Calculated properties

When Na2CdSnS4 in I-4 is calculated with r2SCAN and r2SCAN+rVV10 (remark: signs depend on the cell's orientation), the ions' part of the Pockels coefficient (r41) is -0.34 pm/V, the ions' part of the Pockels coefficient (r63) is -0.08 pm/V, the ions' part of the Pockels coefficient (r13) is 0.55 pm/V and the ions' part of the Pockels coefficient (r51) is 0.38 pm/V.
We ran r2SCAN and r2SCAN+rVV10 on YBiTe3 in R3m (remark: signs depend on the cell's orientation) and found that its ions' part of the Pockels coefficient (r33) is 12.8 pm/V, its ions' part of the Pockels coefficient (r22) is -6.19 pm/V, its ions' part of the Pockels coefficient (r51) is -4.90 pm/V and its ions' part of the Pockels coefficient (r13) is 2.02 pm/V.
We ran r²SCAN on tetragonal LaBiCu2O2S2 in #99 (remark: signs depend on the cell's orientation) and found that its ions' part of the Pockels coefficient (r51) is -15.9 pm/V, its ions' part of the Pockels coefficient (r13) is -3.21 pm/V and its ions' part of the Pockels coefficient (r33) is -1.81 pm/V.
We ran r²SCAN on rhombohedral LiNbO2 in #160 (remark: signs depend on the cell's orientation) and found that its ions' part of the Pockels coefficient (r22) is -0.89 pm/V, its ions' part of the Pockels coefficient (r33) is -0.31 pm/V, its ions' part of the Pockels coefficient (r51) is 0.06 pm/V and its ions' part of the Pockels coefficient (r13) is 0.03 pm/V.
When InS in R3m is calculated with r²SCAN (remark: signs depend on the cell's orientation), the ions' part of the Pockels coefficient (r33) is 16.9 pm/V, the ions' part of the Pockels coefficient (r22) is -5.50 pm/V, the ions' part of the Pockels coefficient (r51) is 1.51 pm/V and the ions' part of the Pockels coefficient (r13) is -2.66 pm/V.
We ran r²SCAN on Na2ZnSiO4 in Pc (remark: signs depend on the cell's orientation) and found that its ions' part of the Pockels coefficient (r11) is -0.62 pm/V, its ions' part of the Pockels coefficient (r31) is 0.55 pm/V, its ions' part of the Pockels coefficient (r13) is 0.40 pm/V, its ions' part of the Pockels coefficient (r42) is -0.36 pm/V, its ions' part of the Pockels coefficient (r51) is 0.35 pm/V and its ions' part of the Pockels coefficient (r23) is -0.31 pm/V.
We ran r²SCAN on monoclinic Ga3AlN4 in #6 (remark: signs depend on the cell's orientation) and found that its ions' part of the Pockels coefficient (r11) is 1.12 pm/V, its ions' part of the Pockels coefficient (r31) is -0.65 pm/V, its ions' part of the Pockels coefficient (r21) is -0.63 pm/V, its ions' part of the Pockels coefficient (r62) is -0.39 pm/V, its ions' part of the Pockels coefficient (r53) is -0.39 pm/V and its ions' part of the Pockels coefficient (r33) is 0.03 pm/V.
We ran r²SCAN on hexagonal Y2AgCuO4 in #187 (remark: signs depend on the cell's orientation) and found that its ions' part of the Pockels coefficient (r22) is -0.13 pm/V.
We ran r²SCAN on orthorhombic NaGe2N3 in #36 (remark: signs depend on the cell's orientation) and found that its ions' part of the Pockels coefficient (r13) is 0.08 pm/V, its ions' part of the Pockels coefficient (r23) is -0.29 pm/V, its ions' part of the Pockels coefficient (r33) is -0.27 pm/V, its ions' part of the Pockels coefficient (r51) is 0.24 pm/V and its ions' part of the Pockels coefficient (r42) is 0.05 pm/V.
When ZnAlON in Pca21 is calculated with r²SCAN (remark: signs depend on the cell's orientation), the ions' part of the Pockels coefficient (r33) is -1.83 pm/V, the ions' part of the Pockels coefficient (r51) is 1.45 pm/V, the ions' part of the Pockels coefficient (r13) is 0.77 pm/V, the ions' part of the Pockels coefficient (r23) is -1.09 pm/V and the ions' part of the Pockels coefficient (r42) is 0.29 pm/V.
We ran r²SCAN on rhombohedral Sr2BiIn3O8 in #160 (remark: signs depend on the cell's orientation) and found that its ions' part of the Pockels coefficient (r33) is -4.62 pm/V, its ions' part of the Pockels coefficient (r13) is -1.44 pm/V, its ions' part of the Pockels coefficient (r22) is -0.75 pm/V and its ions' part of the Pockels coefficient (r51) is -0.56 pm/V.
When tetragonal TiSnO4 in #119 is calculated with r²SCAN (remark: signs depend on the cell's orientation), the ions' part of the Pockels coefficient (r51) is 45.0 pm/V and the ions' part of the Pockels coefficient (r13) is 3.34 pm/V.